According to PET-OMat-S (machine-learned potential), a (0 1 0) slab of monoclinic Au4HfSc (C2/m) (7.0 Å film) has a surface energy γ of 1.66 J m⁻².

According to DFT-PBEsol, a (0 1 0) slab of monoclinic CdCu2SiSSe3 (Cm) (4.0 Å film) has a surface energy γ of 0.45 J m⁻².